DFT results

According to DD-PBE0 on HSE06 geometries, an O vacancy defect complexed with a substitutional Mg impurity at the Zr site in baddeleyite (O$_{2}$Zr) (charge -1, spin 1/2, on the O site with 3 Zr at a mean 2.09 Å, about C1 symmetry, nucleus: Zr with 6 O at 2.05 to 2.26 Å, 3.43 Å from the atom with the most spin) has a Voronoi spin population of the atom of 0.257 electrons.